Calculated properties

orthorhombic Al1 Lu3 O6 [Cmc2₁] / r2SCAN meta-GGA (remark: without LO-TO splitting) / highest-frequency Γ mode without LO–TO splitting 768 cm⁻¹
rhombohedral Cu1 Mn3 O8 [R-3m] / r2SCAN+U+rVV10 (remark: has imaginary modes) / minimum phonon frequency (negative if imaginary) -220 cm⁻¹
orthorhombic Er1 Mn2 O5 [Pbam], at 300 K / r2SCAN+U / a-axis phonon thermal conductivity κph 6.9 W/(m K) / lattice thermal conductivity along [010] 9.2 W/(m K) / phonon thermal conductivity parallel to c 11 W/(m K)
cubic O6 Sc1 Y3 [Ia-3], at 600 K / r2SCAN meta-GGA / phonon frequency below which 50% of the heat is carried 64 cm⁻¹ / phonon frequency below which 90% of the heat is carried 147 cm⁻¹